ZrGe [Pm-3m]
functional: r2SCAN meta-GGA
current spin polarization P (majority minus minority): 0.00 %
min. plasma freq. over all directions: 5.49 eV
plasma frequency maximized over polarization directions: 5.49 eV
ρλ product: 7.3 10⁻¹⁶ Ω m²
ρλ along the best axis: 7.3 10⁻¹⁶ Ω m²
highest ρλ among the transport axes: 7.3 10⁻¹⁶ Ω m²